First-principles data

We ran transition-state theory on r2SCAN+rVV10 on the reaction HfCpCl3 → Hf(C5H5)Cl2* + Cl* (HfCpCl3 = trichloro(cyclopentadienyl)hafnium) at a full inhibitor layer of aniline (bound by aniline → C6H6N* + ½ H2; 1.9 per nm²), less one molecule per cell, on clean (0001) facet of Ru (1.57 nm² slab cell, gas phase at 10 Pa) (remark: not checked against measurements; an unconfirmed saddle; with estimated vibrations) and found that its log10 of the reverse rate constant in s⁻¹ at 250 °C is 9.3 and its log10 of the forward rate per site in s⁻¹ at 250 °C, ignoring the reverse reaction is 4.1. When the reaction aniline → NHPh* + H* (by N-H scission) on amorphous HfO2 with 6.7 F per nm² (1.19 nm² cell, gas at 10 Pa) is calculated with transition-state theory on ωB97M-V//r2SCAN+rVV10 (remark: r2SCAN+rVV10 missed its lab check on sticking probabilities; one patch of a glass that a learned potential made; the slab has a lower form; with estimated vibrations), the log10 of the reverse rate constant in s⁻¹ at 250 °C is 11.1. We ran transition-state theory on r2SCAN+rVV10 on the reaction acetone → C3H5O* + H* (by C-H scission) on clean (110) facet of W (1.13 nm² slab cell, gas phase at 10 Pa) (remark: this method missed its lab check on sticking probabilities) and found that its log10 of the reverse rate constant in s⁻¹ at 250 °C is 2.6 and its log10 of the reaction probability per impingement at T = 250 °C is 0.0. We ran transition-state theory on rev-vdW-DF2//r2SCAN+rVV10 on the reaction W(CO)6 → W(CO)5* + CO* at a full inhibitor layer of butanethiol (bound by BuSH → C4H9S* + ½ H2; 5.6 per nm²), less one molecule per cell, on TiN(100) (clean surface) (1.78 nm² slab cell, gas phase at 10 Pa) (remark: not checked against measurements; an unconfirmed saddle; other bonds change too; the reference layer relaxed to a lower form; with estimated vibrations) and found that its log10 of the reverse rate constant in s⁻¹ at 250 °C is 0.2. When the reaction O-H* + MoOCl4 → O-MoOCl3* + HCl at a full inhibitor layer of acetylacetone (enol) (bound by Hacac + OH* → C5H7O2* + H2O; 3.6 per nm²) on amorphous Al2O3 with 7.2 OH/nm² (1.11 nm² slab cell, gas phase at 10 Pa) is calculated with transition-state theory on HSE06-D3(BJ)//r2SCAN+rVV10 (remark: not checked against measurements; a product has no bond to the surface, and might desorb; from a constrained structure, not a true saddle; one patch of a glass that a learned potential made; the slab has a lower form; with estimated vibrations), the log10 of the reverse rate constant in s⁻¹ at 400 °C is 10.9. When the reaction O-H* + Hf(MeCp)2Me(OMe) → O-Hf(MeCp)2Me* + MeOH (Hf(MeCp)2Me(OMe) = methoxo(methyl)bis(methylcyclopentadienyl)hafnium) at a full inhibitor layer of trimethoxy(propyl)silane (bound by Si(nPr)(OMe)3 + H* → SiC5H13O2* + CH4O; 2.8 per nm²), less one molecule per cell, on amorphous SiO2 with 4.1 OH/nm² (1.45 nm² slab cell, gas phase at 10 Pa) is calculated with transition-state theory on rev-vdW-DF2//r2SCAN+rVV10 (remark: not checked against measurements; a spectator ligand has slipped on or left its metal; one patch of a glass that a learned potential made; the slab has a lower form; with estimated vibrations), the log10 of the reverse rate constant in s⁻¹ at 250 °C is 11.5. We ran transition-state theory on optB88-vdW//r2SCAN+rVV10 on the reaction MoO2Cl2 → MoOCl2* + O* at a full inhibitor layer of methanethiol (bound by MeSH → CH3S* + ½ H2; 7.8 per nm²) on clean (110) facet of Mo (1.54 nm² slab cell, gas phase at 10 Pa) (remark: not checked against measurements; from a constrained structure, not a true saddle; the top may be a constrained point on the way into the layer; with estimated vibrations) and found that its log10 of the reverse rate constant in s⁻¹ at 400 °C is 5.9. When the reaction [C2F3O2]* + HfCp(NMe2)3 → NMe2* + [C2F3O2]Hf(C5H5)(NMe2)2* (HfCp(NMe2)3 = (cyclopentadienyl)tris(dimethylamido)hafnium) at a full inhibitor layer of CF3COOH (bound by CF3COOH → C2O2F3* + ½ H2; 6.1 per nm²) on clean (111) facet of Cu (1.48 nm² slab cell, gas phase at 10 Pa) is calculated with transition-state theory on r2SCAN+rVV10 (remark: not checked against measurements; a surface atom is drawn up, over an unknown barrier; an unconfirmed saddle; its electronic state is in doubt; with estimated vibrations), the log10 of the reverse rate constant in s⁻¹ at 250 °C is 6.0.